First-principles data

r2SCAN predicts that EuGaF6 in Fm-3m, cubic has a heat of formation of -3.39 eV atom⁻¹.

r2SCAN+rVV10 predicts that K2CaZr(C2O4)4·8H2O in I-4, tetragonal has a ∂Eg/∂p of 2.5 meV/GPa, a theoretical band gap volume deformation potential of -0.08 eV, a theoretical volume deformation potential of the minimum direct band gap of -0.04 eV and a modulus of hydrostatic compression of 31.1 GPa.

r2SCAN predicts that La2Au4Al3Ge in P-4m2 has a theoretical band-gap energy of 0.00 eV.

r2SCAN predicts that NiCu3 in P4/mmm, tetragonal has a theoretical band-gap energy of 0.00 eV. In experiments on Cu0.75Ni0.25 (alloy, Fm-3m), the band gap is 0 eV (metallic, no gap).

r2SCAN+rVV10 predicts that CaHfSb in P4/nmm, tetragonal has a wavelength at the reflectance minimum of 540 nm and a R_min at the reflectivity dip of 30 %.

r2SCAN gives NbON in P1, triclinic an energy above the ground-state hull of 25 meV/atom, a cohesive energy Ec of 6.65 eV atom⁻¹ and a density ρ of 6.32 g/cm³.

r2SCAN+rVV10 predicts that RbPbLaBr6 in P-31c has an energy above the ground-state hull of 74 meV/atom, a cohesive energy Ec of 3.66 eV atom⁻¹, a density ρ of 4.17 g/cm³ and an E_form (SOC) of -1.736 eV atom⁻¹.

r2SCAN+rVV10 predicts that CuAl5Te8 in P-42m, tetragonal has an electron density-of-states effective mass of 0.47 m_0, an effective DOS Nc (T = 300 K) of 8.1e+18 cm⁻³, an energy of the next conduction band above the lowest one of 0.12 eV, a hole effective mass of 0.89 m_0, a density of states effective mass of holes of 3.2 m_0 and an effective density of states in the valence band at 300 K of 1.4e+20 cm⁻³.

r2SCAN predicts that Ni2Zn3Si in Fd-3m, cubic has an interband part of Im ε(ω) at a photon energy of 0.5 eV of 42, an interband part of Im ε(ω) at a photon energy of 0.75 eV of 9.4, an interband part of Im ε(ω) at a photon energy of 1 eV of 10, an interband part of Im ε(ω) at a photon energy of 1.25 eV of 23, an interband part of Im ε(ω) at a photon energy of 1.5 eV of 31 and an interband part of Im ε(ω) at a photon energy of 2 eV of 28.

HSE06 predicts that C18H10O4 in P-1, triclinic has a theoretical min. direct gap of 2.14 eV and a bandgap calculated with spin–orbit coupling (SOC) of 1.97 eV.

r2SCAN+SOC predicts that C6N4S2Cl2 in P2_1/c, monoclinic has a r2SCAN gap with SOC of 1.15 eV.

r2SCAN predicts that ThOs2B2 in Fddd, orthorhombic has a heat of formation of -0.57 eV atom⁻¹.

HSE06 predicts that Rb6AlP3 in P2_1/m, monoclinic has a theoretical min. direct gap of 1.36 eV and a bandgap calculated with spin–orbit coupling (SOC) of 1.24 eV.

r2SCAN predicts that RaNiH6 in R-3m, rhombohedral has a principal component of the electric field gradient at the radium site of 9.10 ×10²¹ V/m², a Ra quadrupolar asymmetry parameter ηQ of 0.00, a principal component of the electric field gradient at the nickel site of -1.78 ×10²¹ V/m², a Ni quadrupolar asymmetry parameter ηQ of 0.00, an abs(CQ) for Ni of 6.96 MHz and a highest Ni NQR frequency of 3.48 MHz.

r2SCAN gives TiPd6Hg in P4/mmm a N(EF) with SOC of 0.69 per eV per atom.

r2SCAN+rVV10 predicts that C14H13N3O7Zn in P-1 has a heat of formation of -0.34 eV atom⁻¹.

r2SCAN predicts that Y2O2(SeO4) in I4_1/acd, tetragonal has an electron band mass of 0.84 m_0.

r2SCAN predicts that ScCmO3 in Pnma, orthorhombic has a Cm spin moment magnitude (with SOC) of 6.17 Bohr magnetons.

r2SCAN gives BaLa4Mg5 in P4/mmm, tetragonal a principal component of the electric field gradient at the barium site of -9.26 ×10²¹ V/m², a Ba quadrupolar asymmetry parameter ηQ of 0.00, an abs(CQ) for Ba of 52.8 MHz and a highest Ba NQR frequency of 26.4 MHz.

r2SCAN+rVV10 predicts that Ca2AuBi in P4/mmm, tetragonal has a per-atom electron population of the occupied Au(5d) states of 9.9, a band center ε_5d − EF of occupied Au states of -4.39 eV, a per-atom electron population of the occupied Bi(6s) states of 1.8, a band center ε_6s − EF of occupied Bi states of -11.03 eV, a per-atom electron population of the occupied Bi(6p) states of 4.6 and a band center ε_6p − EF of occupied Bi states of -2.40 eV.

r2SCAN gives TaCo5Ga4 in P4/mmm, tetragonal a heat of formation of -0.20 eV atom⁻¹.

r2SCAN+rVV10 predicts that Ca2LaN in P4/nmm, tetragonal has a heat of formation of -0.76 eV atom⁻¹.

r2SCAN predicts that Y2Ni12P7 in P-6 has an Y 4d contribution to N(EF) in states per eV per Y atom of 0.42, a Ni 3d contribution to N(EF) in states per eV per Ni atom of 0.54 and a P 3p contribution to N(EF) in states per eV per P atom of 0.28.

r2SCAN predicts that La2RhIr4B4 in Fmmm, orthorhombic has a real part ε1 of the complex permittivity for 633 nm light of 7.8 and an imaginary permittivity ε″ at 633 nm of 17.